{"compound": "NaIBr6", "space_group": "R-3", "method": "DFT-PBEsol", "remark": "doubtful", "hole effective mass mh* harmonically averaged over directions [mₑ]": 2.293}